| compound | space group | system | theory | remark | result |
|---|---|---|---|---|---|
| HfN (hafnium mononitride) | Fm-3m | γ-line for a rigid shift of 1/2[1-10] on the (110) plane, compressed by 3% perpendicular to the plane, with the work term for that constant stress included | LDA on r2SCAN geometries | not checked against measurements | unstable stacking fault energy γ_usf with relaxation only normal to the slip plane 2238 mJ/m² |
| AlAs (aluminium arsenide) | F-43m | γ-line for a rigid shift of 1/2[1-10] on the (110) plane | HSE06 on r2SCAN geometries | not checked against measurements | unstable stacking fault energy γ_usf with in-plane relaxation also allowed 1544 mJ/m² |